Computed values

With r²SCAN+rVV10, we obtain for a-La₀.₇Ba₀.₃O₁.₃₅ (remark: a learned potential made the glass) a density ρ of 5.885 g/cc, an elastic modulus (E) of 60.0 GPa, an average cation coordination number of 5.87, an average bond length d_avg of 2.511 Å and a formation energy per atom of -3.42 eV per atom.
With r²SCAN+rVV10, we obtain for a-Nb₀.₅La₀.₂₉Hf₀.₂₁O₂.₁₀₅ (remark: a learned potential made the glass) a density ρ of 6.033 g/cc, an elastic modulus (E) of 85.4 GPa, an average cation coordination number of 6.44, an average bond length d_avg of 2.191 Å and a formation energy per atom of -3.32 eV per atom.
With r²SCAN with HSE06's shift, we obtain for a-B₀.₃₈N₀.₃₈H₀.₂₄ (3.210 g/cm3) (remark: a learned potential made the glass; this method failed a lab check: refractive index) an index of refraction at 633 nm of 2.195.
With r²SCAN+rVV10, we obtain for a-Si₀.₅B₀.₂₂Mg₀.₁₈Al₀.₁O₁.₆₆ (remark: a learned potential made the glass) a density ρ of 2.399 g/cc, an average cation coordination number of 3.95, an average bond length d_avg of 1.688 Å and a formation energy per atom of -2.88 eV per atom.